| Compound | Space group | Case | Functional | γ_surf [J/m^2] |
|---|---|---|---|---|
| Ag5Te2Se | C2/c | (010) surface, 13.4 Å film | r²SCAN+D3(BJ)-ATM | 0.35 |